TiTa3S6 in Cmcm, #63 / r2SCAN+rVV10 / ρ_calc: 7.32 g/cc / E_compound − E_competing phases: 49 meV/atom / atomisation energy per atom: 6.22 eV/atom / D(EF): 0.20 per eV per atom
K8Sr8BiV7O32 in P1, #1 / DFT (r2SCAN) / ρ_calc: 3.92 g/cc / E_compound − E_competing phases: 25 meV/atom / atomisation energy per atom: 5.35 eV/atom
CuHf3N3Se2 in R-3m, #166 / DFT (r2SCAN) / ρ_calc: 9.83 g/cc / E_compound − E_competing phases: 43 meV/atom / atomisation energy per atom: 6.27 eV/atom
hexagonal zinc telluride in P6_3mc, #186 / r2SCAN+rVV10 / ρ_calc: 5.68 g/cc / E_compound − E_competing phases: 6 meV/atom / atomisation energy per atom: 2.60 eV/atom; vs experiment: ZnTe (F-43m): cohesive energy = 2.25 eV per atom (298 K); ZnTe (zincblende, F-43m): density = 5.7 g/cm³
barium monoxide (BaO) in P6_3/mmc, #194 / DFT (r2SCAN) / ρ_calc: 6.08 g/cc / E_compound − E_competing phases: 11 meV/atom / atomisation energy per atom: 5.19 eV/atom; vs experiment: BaO (Fm-3m): cohesive energy = 984 kJ/mol, or 5.1 eV per atom (heats of formation); BaO (halite, Fm-3m): density = 6.09 g/cm³ (calculated from molar volume)
Hf2OsSi2 in C2/m, #12 / DFT (r2SCAN) / ρ_calc: 12.11 g/cc / E_compound − E_competing phases: 46 meV/atom / atomisation energy per atom: 6.88 eV/atom / D(EF): 0.30 per eV per atom
YCuS2 in Pnma, #62 / DFT (r2SCAN) / ρ_calc: 4.34 g/cc / E_compound − E_competing phases: -8 meV/atom / atomisation energy per atom: 5.08 eV/atom
MgCd3Sb8Si2Br16 in P3m1 / rev-vdW-DF2 / ρ_calc: 4.46 g/cc / E_compound − E_competing phases: 44 meV/atom